| Crystal | Symmetry | System | Method | Remark | Result | measured |
|---|---|---|---|---|---|---|
| Al3InGe4O14 | R-3m | - | GGA-PBEsol | - | volume 10 A^3/atom | - |
| La2BaTe4 | No. 63 | As on the Te site (As_Te) (next to 2 Ba and 2 La), 1 in 16 | r²SCAN | - | substitution energy E_sub 2.0 eV | - |
| Cu2YSi2 | No. 139 | (100) surface, 5.9 Å film | LDA | - | workfunction 4.5 eV | - |
| AlTi4C2S | No. 187 | - | GGA-PBEsol | - | incompressibility 163 GPa | - |
| Ni5Pt4FeMn3 | No. 8 | - | r²SCAN | not the ground state | electronic DOS in a window of about ±0.4 eV centered on the Fermi energy 0.579 states/eV per atom; spin polarisation in the vicinity of the Fermi level -37.12 %; maximum local spin moment 3.843 μB; ΔE_mix vs. I4/m Fe4Pt4Ni5 and I4/m Mn4Pt4Ni5 -2.339 meV per atom | - |
| TlHgCl | No. 129 | (100) surface, 6.5 Å film | HSE12 | - | calculated electronic band gap 2.6 eV | - |
| Ag2SnSiTe4 | Fmm2 | Cu substituting for Sn, 1 in 4 | MACE-MPA-0 (machine-learned potential) | - | substitution energy E_sub 0.2 eV | - |
| InZnY2 | - | film with its surfaces parallel to the (110) planes, about 10 Å thick, with Sn for the outermost In | HSE | - | calculated electronic band gap 0.0 eV | - |
| WPtNi | I4mm | (100) surface, 6.8 Å film | vdW-DF-cx | - | magnetic moment per atom 0.1 Bohr magnetons per atom | - |
| TiWO4 | - | film with its surfaces parallel to the (110) planes, about 7 Å thick ({100} on the underlying tetragonal axes), with Te for the outermost O | optPBE-vdW | - | electronic DOS in a window of about ±0.2 eV centered on the Fermi energy 0.317 states/eV per atom | - |
| C15 Cr2Ti | - | Rh on the Ti site (Rh_Ti), 1 in 8 | r2SCAN+rVV10 | - | electronic DOS in a window of about ±0.4 eV centered on the Fermi energy 0.801 states/eV per atom | - |
| SnGe5 | No. 4 | In on the Ge site (In_Ge) (site 5 of 5), 1 in 20 | HSE | - | substitution energy E_sub 0.6 eV | - |
| geikielite (MgTiO3) | R-3 | Ba substituting for Mg, 1 in 14 | PBEsol0 | - | calculated maximum bandgap in the neighbourhood of the Fermi energy 5.821 eV; calculated electronic gap between occupied and empty levels 5.821 eV | undoped MgTiO3 (R-3): band gap 3.7 eV (298 K) |
| Mo2Ti3 | - | film with its surfaces parallel to the (0001) planes, about 9 Å thick ({111} on the underlying cubic axes), with Mn for the outermost Ti | LDA | - | workfunction 4.8 eV | - |
| Sn2YCa | No. 123 | La on the Y site (La_Y), 25% La | r2SCAN+SOC | - | electronic DOS in a window of about ±0.4 eV centered on the Fermi energy 0.556 states/eV per atom | - |
| In3Al2N4As | R3m | - | HSEsol | - | calculated electronic band gap 0.0 eV | - |
| Sn4GeTe5 | No. 79 | (100) surface, 19.7 Å film | HSE | - | IP 4.6 eV | - |
| Zr3GeO8 | No. 121 | Re on the Zr site (Re_Zr) (4-fold site), 8.33% Re | HSE | - | a-axis lattice constant 4.989 Å; unit-cell edge length c 10.43 Å; ⟨dNN⟩ (dopant site, 4-fold coordination) 1.961 Å; relative change in volume per atom -0.750 % | - |
| stannite SnHgCu2Se4 | No. 121 | Si on the Cu site (Si_Cu), 1 in 8 | r2SCAN+SOC | doubtful: it includes the strain energy of another functional's geometry | substitution energy E_sub 2.3 eV | - |
| VW3 | Immm | - | BLYP | doubtful: the average over energy may be far from the value at the Fermi level itself, and can even change the other way | electronic DOS in a window of about ±0.4 eV centered on the Fermi energy 0.475 states/eV per atom | - |
| α-FeSi2 | - | Ru on the Si site (Ru_Si), 1 in 16 | r²SCAN | - | electronic DOS in a window of about ±0.4 eV centered on the Fermi energy 0.365 states/eV per atom | - |
| Ni8Co4Y | No. 12 | neutral missing Co atom (v_Co), 26-atom cell, from the pure elements | MACE-MPA-0 (machine-learned potential) | - | formation enthalpy 1.2 eV | - |
| Sn3Se4 | No. 12 | (110) surface, 3.8 Å film | HSE | - | IP 5.5 eV | - |
| Ba3ZnN2O | P4/mmm | (110) surface, 8.6 Å film | GGA-PBEsol | - | calculated electronic band gap 0.4 eV | - |
| Al4CO4 | No. 36 | - | MN12-SX | - | calculated maximum bandgap in the neighbourhood of the Fermi energy 4.635 eV; calculated electronic gap between occupied and empty levels 4.635 eV | - |
| SnY2Te4 | No. 12 | (001) surface, 6.8 Å film | r²SCAN | - | workfunction 5.5 eV | - |
| Pt5Ta4Ge5 | No. 1 | Si on the Ge site (Si_Ge) (9-fold site), 1 in 10 | HSE | doubtful: it includes the strain energy of another functional's geometry | substitution energy E_sub -0.2 eV | - |
| Mn2CdBr6 | No. 162 | - | rVV10 | doubtful | reciprocal of the direction-averaged inverse hole effective mass 0.979 m0 | - |
| PtSn3S4Se4 | No. 156 | - | r2SCAN+rVV10 | - | calculated maximum bandgap in the neighbourhood of the Fermi energy 0.423 eV; calculated electronic gap between occupied and empty levels 0.423 eV | - |
| Cd7MgSe6Te2 | No. 5 | As on the Se site (As_Se) (site 2 of 3), 1 in 18 | HSE | - | substitution energy E_sub 2.7 eV | - |
| RhCr | No. 123 | (110) surface, 5.5 Å film | MACE-MPA-0 (machine-learned potential) | - | surface energy γ 2.2 J m-2 | - |
| Ti2Zr3Mg | No. 123 | - | GGA-PBEsol | - | lowest Γ-point phonon frequency excluding acoustic modes (imaginary reported as negative) 66.60 cm-1 | - |